1. zincblende tantalum carbide, nitrogen-on-carbon substitution, 1 of 16 replaced: DFT-PBEsol D(E) averaged from about 0.4 eV below to about 0.4 eV above EF 0.379 states/eV per atom
2. bct indium, substitutional magnesium, 1 of 27 replaced: DFT-PBEsol D(E) averaged from about 0.4 eV below to about 0.4 eV above EF 0.436 states/eV per atom
3. ordered Hf₀.₅Ti₀.₅SSe in Pm, phosphorus-on-sulfur substitution (next to 2 Hf and 1 Ti), 1 of 8 replaced: rev-vdW-DF2 D(E) averaged from about 0.4 eV below to about 0.4 eV above EF 0.217 states/eV per atom
4. Hf₂Nb₂CN₃ in Pm, biaxial ε∥ = -0.75% in (001) ({0001} in hexagonal indices): DFT (r2SCAN) D(E) averaged from about 0.4 eV below to about 0.4 eV above EF 0.254 states/eV per atom
5. FeCoB in Ima2, C substituting for B, 12.5% C: DFT-PBEsol D(E) averaged from about 0.4 eV below to about 0.4 eV above EF 0.833 states/eV per atom, near-EF spin polarization -32.08 %, total magnetization of the cell 23.15 μB, largest single-site spin moment (m_max) 1.907 μB
6. 1T-nickel ditelluride in P-3m1, lead-on-nickel substitution, 1 of 9 replaced: LDA (VWN) D(E) averaged from about 0.4 eV below to about 0.4 eV above EF 0.577 states/eV per atom
7. MgBe₄Au₃ in R3, neutral magnesium-site vacancy, supercell of 32 atoms: DFT (r2SCAN) D(E) averaged from about 0.4 eV below to about 0.4 eV above EF 0.222 states/eV per atom
8. Sc₃Hf₃FeTe₂ in Amm2: DFT-PBEsol D(E) averaged from about 0.4 eV below to about 0.4 eV above EF 0.894 states/eV per atom
9. TaNbTiN₃ in P-6m2, bismuth-on-titanium substitution (site 2 of 2), 25% Bi-doped: DFT-PBE D(E) averaged from about 0.4 eV below to about 0.4 eV above EF 0.397 states/eV per atom
10. ordered NaMnP₀.₅As₀.₅ in P4mm: DFT-PBEsol D(E) averaged from about 0.4 eV below to about 0.4 eV above EF 0.594 states/eV per atom, near-EF spin polarization -18.74 %, largest single-site spin moment (m_max) 1.518 μB
11. In₅NAs₄ in Cm, neutral arsenic-site vacancy (site 4 of 4), supercell of 30 atoms: DFT-PBE D(E) averaged from about 0.4 eV below to about 0.4 eV above EF 0.144 states/eV per atom
12. TiV₃O₈ in P2/m, scandium-on-vanadium substitution (site 2 of 2), 8.33% Sc-doped: DFT (r2SCAN) D(E) averaged from about 0.4 eV below to about 0.4 eV above EF 0.352 states/eV per atom, near-EF spin polarization 99.54 %, total magnetization of the cell 10 μB, largest single-site spin moment (m_max) 0.939 μB